ZnO(0001) (wurtzite, hydroxylated, 5.6 bridging OH/nm²), surface Zn atom (bonded to 3 O, and to O of the adsorbate; 1.3 Å below the adsorbate-free surface's top heavy atom) beside intact adsorbed MeOH, θ = 0.92 nm⁻² by r²SCAN on r²SCAN+rVV10 geometries (remark: the slab has an unscreened polarization field; a bond of the surface opens) => net Bader charge of the zinc atom in the ground state 1.29 e, q_Bader(Zn) with the core hole (hole charge included) 1.87 e